Simulation summary

crystal & case & functional & remark & quadrupole coupling C_Q of ⁷¹Ga [MHz] \\
\hline
a-InGaZnO4 model prepared by cooling at 270 K/ps & Ga atom (bonded to 4 O; 3.89 Å from the defect) at an O vacancy holding one H (charge +1; as H on metal; the missing O was bonded to 1 In, 1 Ga and 1 Zn; nearest metals Ga at 1.8 Å, Zn at 1.9 Å, In at 2.2 Å, Zn at 3.2 Å and Ga at 3.2 Å) & LAK on r²SCAN geometries & such values missed their lab check; a learned potential made the glass & -14.7 \\